DFT results

* Ce1 O2 (Fm-3m, cubic), cubic fluorite phase, [110] tensile loading, zero lateral and shear stresses: DFT (r2SCAN) distance between the Ce-O neighbours that the load stretches most (at 0% tensile strain) 2.356 Å, distance between the Ce-O neighbours that the load stretches most (at 1% tensile strain) 2.369 Å, distance between the Ce-O neighbours that the load stretches most (at 2.5% tensile strain) 2.391 Å, distance between the Ce-O neighbours that the load stretches most (at 5% tensile strain) 2.427 Å, distance between the Ce-O neighbours that the load stretches most (at 7.5% tensile strain) 2.465 Å, distance between the Ce-O neighbours that the load stretches most (at 10% tensile strain) 2.504 Å